Simulation summary

a (010)-oriented Fe₂Pt₅ surface (space group C2/c) was studied in DFT-r2SCAN, where its workfunction equals 5.18 eV.

Within DFT-r2SCAN, the (112) surface of Li4MgHg3 (space group Immm) is found to have a workfunction of 3.14 eV.

Within DFT-r2SCAN, a (001)-oriented Mg₄NiIn surface (space group Immm) (non-spin-polarized) is found to have a workfunction of 4.13 eV.

a (100)-oriented delta′-dititanium nitride surface (space group I4₁/amd) was studied in DFT-r2SCAN, where its workfunction equals 3.26 eV.

The (130) surface of Ti2Ge3 (space group Cmce) was studied in DFT-r2SCAN, where its workfunction equals 4.48 eV.

a (105)-oriented SmNi₂As₂ surface (space group I4/mmm) (non-spin-polarized) was studied in DFT-r2SCAN, where its workfunction equals 3.45 eV.

The (211) surface of PrRhIn4 (space group Pmma) was studied in r²SCAN+rVV10, where its workfunction equals 4.13 eV.

Within DFT-r2SCAN, a (101̄0)-oriented Hf₅Sn₃B surface (space group P6₃/mcm) is found to have a workfunction of 4.36 eV.

a (301)-oriented TcIr₄ surface (space group I4/m) was studied in DFT-r2SCAN, where its workfunction equals 4.92 eV.

Within DFT-r2SCAN, the (10-1) surface of Ti6N5 (space group C2/m) is found to have a workfunction of 2.95 eV.

Within DFT-r2SCAN, the (001) facet of cementite (iron carbide) (space group Pnma) is found to have a workfunction of 4.51 eV.

Within DFT-r2SCAN, a (112̄0)-oriented Fe₃Co₄Ga surface (space group R3̄m) is found to have a workfunction of 4.83 eV.

The (10-10) surface of Nb2Ni3Ga (space group P63/mmc) was studied in DFT-r2SCAN, where its workfunction equals 4.66 eV.

a (001)-oriented Ba₆Ag₂Zn surface (space group Fmmm) was studied in DFT-r2SCAN, where its workfunction equals 2.37 eV.

a (100)-oriented La₃IrSn surface (space group Pnma) was studied in DFT-r2SCAN, where its workfunction equals 2.40 eV.

a (0001)-oriented Zr₆ON surface (space group P3̄1c) was studied in DFT-r2SCAN, where its workfunction equals 4.08 eV.